Computed values

hexagonal GaN, Li_{i}–Fe_{Ga}, charge 0, Cs symmetry, local vibrational mode: the highest of 6 by r2SCAN meta-GGA → mode frequency (harmonic) 787 1/cm, ω_harm (⁶Li substituted for ⁷Li at the defect Li) 818 1/cm
Mo(110) (clean), band of the C-H stretch of CH3 bonded to N (the lower in wavenumber of 2 such; 2 modes per cell) at the reacting site before the step NMe2* → NMe* + CH3* (earlier: NMe2 is adsorbed alone), lateral cell size 1.1 nm² by r²SCAN+rVV10 (remark: such values missed their lab check in r2SCAN+rVV10) → intensity-weighted band centre (harmonic) 2866 1/cm, anharmonic frequency (Morse estimate) 2713 1/cm, harmonic frequency of the deuterated isotopologue (D replacing H) 2073 1/cm
rhombohedral perovskite LaAlO3, H_{i}–V_{La}, charge -2, C2 symmetry, local vibrational mode: the 2nd highest of 2, a bend or wag of H across its bond to O by RPBE at r²SCAN's lattice → mode frequency (harmonic) 945 1/cm
bare Ru(0001), band of the rock of CH3 bonded to C (mixed with the skeletal bend at N bonded to two C and Ru; the 5th highest in wavenumber of 5 such; one mode per cell) at the reacting site after the step SiH3(NiPr2) → SiH3* + NiPr2*, 1.0 nm² cell by rev-vdW-DF2 (remark: such values missed their lab check in r2SCAN+rVV10; the product may have lower forms) → harmonic normal-mode frequency 435 1/cm
hydroxylated (0001) surface of α-Al2O3 at a bridging OH coverage of 15.3 nm⁻², band of the rock of CH3 bonded to Si (4 modes per cell) at the reacting site after the step O-H* + SiMe2(NMe2)2 → O-SiMe2(NMe2)* + HNMe2, lateral cell size 1.4 nm² by r²SCAN+rVV10 (remark: such values missed their lab check in r2SCAN+rVV10; the product may have lower forms) → intensity-weighted band centre (harmonic) 803 1/cm, harmonic frequency of the deuterated isotopologue (D replacing H) 689 1/cm
HfSiO4 (I41/amd), B on Si's site next to La on Hf's site, charge 0, Cs symmetry, local vibrational mode: the highest of 3 by PBEsol at r²SCAN's lattice (remark: its lab check passed, but had no case like this) → mode frequency (harmonic) 1213 1/cm
bixbyite Y2O3, O_{i}–Ge_{Y}, charge +1, C1 symmetry, further mode above the host's phonon bands: the only one, largest on an O with 1 Ge, 3 Y and 2 O as neighbours by r2SCAN meta-GGA → mode frequency (harmonic) 672 1/cm
Si(110) covered with hydrogen except at the reacting site, band of the bend of SiH bonded to Ge and two Si (mixed with the bend of SiH bonded to three Si; 2 modes per cell) beside the reacting site before the step SiH2Cl2(g) → SiH2Cl* + Cl* (at two bonded surface atoms (bare Si and bare Ge)), lateral cell size 1.3 nm² by rev-vdW-DF2 → intensity-weighted band centre (harmonic) 591 1/cm
a-InGaZnO4 surface at a coverage of 6.9 OH/nm², band of the Ga-O stretch of OH bonded to Ga and Mo (one mode per cell) at the reacting site after the step O-H* + MoO2Cl2 → O-MoO2Cl* + HCl, lateral cell size 1.2 nm² by GGA-PBEsol (remark: such values missed their lab check in r2SCAN+rVV10; one small patch, and a learned potential made the glass; the product may have lower forms) → harmonic normal-mode frequency 564 1/cm
c-BN, V_{N}–C_{N}, charge +1, Cs symmetry, local vibrational mode: the only one, mainly a stretch of B-C by r2SCAN meta-GGA (remark: may lie within the host's longitudinal optical band) → mode frequency (harmonic) 1351 1/cm, ω_harm (¹²C → ¹³C at the defect's C) 1330 1/cm, harmonic frequency with ¹⁰B replacing one ¹¹B atom 1.49 Å from the defect's C 1378 1/cm
quartz-type GeO2, N_{O}–Al_{Ge}, charge +1, C1 symmetry, local vibrational mode: the 2nd highest of 5 found about its light atoms, in a phonon gap by PBEsol at r²SCAN's lattice (remark: its lab check passed, but had no case like this) → mode frequency (harmonic) 686 1/cm
a-SiO2 surface at a coverage of 4.1 OH/nm², band of the O-H stretch of OH bonded to Si (one mode per cell) at the reacting site before the step O-H* + O-Hf(OH)3* → (O)2Hf(OH)2* + H2O (earlier: HfCl4 binds at O-H and loses Cl as HCl, then H2O replaces the grafted group's Cl with OH, releasing HCl (three times)), lateral cell size 1.5 nm² by r²SCAN+rVV10 (remark: such values missed their lab check in r2SCAN+rVV10; one small patch, and a learned potential made the glass) → harmonic normal-mode frequency 3832 1/cm, anharmonic frequency (Morse estimate) 3648 1/cm, harmonic frequency of the deuterated isotopologue (D replacing H) 2791 1/cm